When tetragonal NiPtCu₆ (P4/mmm) is calculated with r2SCAN meta-GGA, the interband imaginary permittivity ε″ at 0.5 eV is 24, the interband imaginary permittivity ε″ at 0.75 eV is 35, the interband imaginary permittivity ε″ at 1 eV is 39, the interband imaginary permittivity ε″ at 1.25 eV is 31, the interband imaginary permittivity ε″ at 1.5 eV is 26 and the interband imaginary permittivity ε″ at 2 eV is 17. We ran r2SCAN meta-GGA on orthorhombic Ni₃Ir₂Ga₃ (Cmmm) and found that its interband imaginary permittivity ε″ at 0.5 eV is 58, its interband imaginary permittivity ε″ at 0.75 eV is 48, its interband imaginary permittivity ε″ at 1 eV is 39, its interband imaginary permittivity ε″ at 1.25 eV is 37, its interband imaginary permittivity ε″ at 1.5 eV is 31 and its interband imaginary permittivity ε″ at 2 eV is 23. When tetragonal Nb₂CrMn (P4/mmm) is calculated with r2SCAN meta-GGA, the interband imaginary permittivity ε″ at 3 eV is 28 and the interband imaginary permittivity ε″ at 5 eV is 19. When hexagonal SrYPd₄In₂ (P6̄m2) is calculated with r2SCAN meta-GGA, the interband imaginary permittivity ε″ at 0.5 eV is 91, the interband imaginary permittivity ε″ at 0.75 eV is 33, the interband imaginary permittivity ε″ at 1 eV is 14, the interband imaginary permittivity ε″ at 1.25 eV is 8.2, the interband imaginary permittivity ε″ at 1.5 eV is 7.8 and the interband imaginary permittivity ε″ at 2 eV is 9.0. We ran r2SCAN meta-GGA on monoclinic PdTi₂S₄ (C2/m) and found that its interband imaginary permittivity ε″ at 0.5 eV is 36, its interband imaginary permittivity ε″ at 0.75 eV is 32, its interband imaginary permittivity ε″ at 1 eV is 28, its interband imaginary permittivity ε″ at 1.25 eV is 19, its interband imaginary permittivity ε″ at 1.5 eV is 14 and its interband imaginary permittivity ε″ at 2 eV is 13. When orthorhombic BaBi₃ (Cmcm) is calculated with r²SCAN+rVV10, the interband imaginary permittivity ε″ at 0.5 eV is 112, the interband imaginary permittivity ε″ at 0.75 eV is 39, the interband imaginary permittivity ε″ at 1 eV is 17, the interband imaginary permittivity ε″ at 1.25 eV is 13, the interband imaginary permittivity ε″ at 1.5 eV is 12 and the interband imaginary permittivity ε″ at 2 eV is 7.9. When tetragonal YRu₂Sb₂ (I4/mmm) is calculated with r2SCAN meta-GGA, the interband imaginary permittivity ε″ at 3 eV is 10 and the interband imaginary permittivity ε″ at 5 eV is 7.6. We ran r2SCAN meta-GGA on Y2IrInC (P4/mmm) and found that its interband imaginary permittivity ε″ at 0.5 eV is 44, its interband imaginary permittivity ε″ at 0.75 eV is 33, its interband imaginary permittivity ε″ at 1 eV is 20, its interband imaginary permittivity ε″ at 1.25 eV is 16, its interband imaginary permittivity ε″ at 1.5 eV is 12 and its interband imaginary permittivity ε″ at 2 eV is 16.